## Fe2Co3Ge [P-3m1, #164]
MACE-MPA-0 (machine-learned potential) results
shear modulus (Hill average): 93.52 GPa
Young's modulus (Hill average): 244.2 GPa
elastic constant C11: 380.2 GPa
elastic constant C12: 153.2 GPa
elastic constant C13: 111.1 GPa
elastic constant C33: 378.5 GPa

## Rb2NaInI2Cl2 [P2/m, #10]
PET-MAD-S 1.6 (machine-learned potential) results
shear modulus (Hill average): 6.79 GPa
Young's modulus (Hill average): 17.59 GPa
highest zone-centre vibration of the computed cell: 167.8 cm⁻¹
Poisson's ratio (Hill average): 0.295
longitudinal speed of sound in a polycrystal: 2.603 km/s
transverse speed of sound in a polycrystal: 1.405 km/s

## ordered Mg0.2Cd0.8Te [I-4, #82]
GGA-PBEsol results
shear modulus (Hill average): 13.50 GPa
Young's modulus (Hill average): 36.42 GPa
elastic constant C11: 54.87 GPa
elastic constant C12: 30.84 GPa
elastic constant C13: 34.66 GPa
elastic constant C33: 51.00 GPa

## K2PdF3Br [Amm2, #38]
r²SCAN results
shear modulus (Hill average): 11.01 GPa
Young's modulus (Hill average): 28.78 GPa
Poisson's ratio (Hill average): 0.307
longitudinal speed of sound in a polycrystal: 3.231 km/s
transverse speed of sound in a polycrystal: 1.705 km/s

## Ba2YLuO5 [P1, #1]
GGA-PBEsol results
shear modulus (Hill average): 44.04 GPa
Young's modulus (Hill average): 114.2 GPa
highest zone-centre vibration of the computed cell: 644.7 cm⁻¹
energy of mixing from Ba2Lu2O5 and Ba2Y2O5 in the Ima2 structure: -0.039 meV/atom
Poisson's ratio (Hill average): 0.297
longitudinal speed of sound in a polycrystal: 4.871 km/s

## Na3Sr3Zn3Bi2As [Imm2]
PET-OMat-S (machine-learned potential) results
shear modulus (Hill average): 14.39 GPa
Young's modulus (Hill average): 36.71 GPa
highest zone-centre vibration of the computed cell: 155.1 cm⁻¹
energy of mixing from NaSrZnBi and NaSrZnAs in the F-43m structure: -5.641 meV/atom
Poisson's ratio (Hill average): 0.276
longitudinal speed of sound in a polycrystal: 3.075 km/s

## NiGe2 [Pnnm]
PET-OMat-S (machine-learned potential) results
shear modulus (Hill average): 34.03 GPa
Young's modulus (Hill average): 91.80 GPa
Poisson's ratio (Hill average): 0.349
longitudinal speed of sound in a polycrystal: 4.527 km/s
transverse speed of sound in a polycrystal: 2.182 km/s
elastic Debye temperature: 291.0 K

## ordered ZrW0.5Mo1.5N3 [P312, #149]
PET-OMat-S (machine-learned potential) results
shear modulus (Hill average): 176.4 GPa
Young's modulus (Hill average): 440.8 GPa
elastic constant C11: 449.4 GPa
elastic constant C12: 182.2 GPa
elastic constant C13: 186.8 GPa
elastic constant C33: 671.1 GPa

## LaYInZn [F-43m, #216]
PET-OMat-S (machine-learned potential) results
shear modulus (Hill average): 24.04 GPa
Young's modulus (Hill average): 62.31 GPa
elastic constant C11: 67.19 GPa
elastic constant C12: 42.83 GPa
elastic constant C44: 37.79 GPa
Poisson's ratio (Hill average): 0.296

## ordered Ba0.5Sr0.5Cl2 [R-3m, #166]
SevenNet-l3i5 (machine-learned potential) results
shear modulus (Hill average): 9.68 GPa
Young's modulus (Hill average): 26.28 GPa
elastic constant C11: 42.04 GPa
elastic constant C12: 23.64 GPa
elastic constant C13: 25.84 GPa
elastic constant C33: 40.70 GPa

## RuRh4Al5 [P4/m, #83]
MACE-MPA-0 (machine-learned potential) results
shear modulus (Hill average): 121.8 GPa
Young's modulus (Hill average): 305.1 GPa
elastic constant C11: 367.2 GPa
elastic constant C12: 122.9 GPa
elastic constant C13: 128.8 GPa
elastic constant C33: 355.0 GPa

## SrNi2B2N [I4/mmm, #139]
SevenNet-0 (machine-learned potential) results
shear modulus (Hill average): 47.52 GPa
Young's modulus (Hill average): 130.3 GPa
elastic constant C11: 200.8 GPa
elastic constant C12: 147.8 GPa
elastic constant C13: 134.3 GPa
elastic constant C33: 291.2 GPa

## B5P3BiSb [R3m, #160]
PET-OMat-S (machine-learned potential) results
shear modulus (Hill average): 93.38 GPa
Young's modulus (Hill average): 222.9 GPa
elastic constant C11: 250.7 GPa
elastic constant C12: 57.11 GPa
elastic constant C13: 48.17 GPa
elastic constant C33: 284.7 GPa

## Mg3ZnS2Te2 [R3m]
PET-OMat-S (machine-learned potential) results
shear modulus (Hill average): 15.44 GPa
Young's modulus (Hill average): 41.41 GPa
elastic constant C11: 71.46 GPa
elastic constant C12: 32.25 GPa
elastic constant C13: 26.65 GPa
elastic constant C33: 75.83 GPa

## Zr8SeS3 [Imm2]
PET-MAD-S 1.6 (machine-learned potential) results
shear modulus (Hill average): 48.41 GPa
Young's modulus (Hill average): 126.5 GPa
highest zone-centre vibration of the computed cell: 324.1 cm⁻¹
energy of mixing from Zr2S and Zr2Se in the P63/mmc structure: 6.839 meV/atom
Poisson's ratio (Hill average): 0.307
longitudinal speed of sound in a polycrystal: 5.379 km/s

## In4NPAs2 [Amm2]
GGA-PBEsol results
shear modulus (Hill average): 25.93 GPa
Young's modulus (Hill average): 68.99 GPa
Poisson's ratio (Hill average): 0.330
Vickers hardness (empirical estimate): 3.916 GPa
longitudinal speed of sound in a polycrystal: 4.240 km/s
transverse speed of sound in a polycrystal: 2.136 km/s